{"compound": "LaZrNO2", "space_group": "Pmma, No. 51", "method": "DFT-r2SCAN", "remark": "doubtful", "mh* (harmonic average over directions) [mₑ]": 0.662}
{"compound": "Ga5AlAs6", "space_group": "Cm, No. 8", "method": "DFT-r2SCAN", "mh* (harmonic average over directions) [mₑ]": 0.169}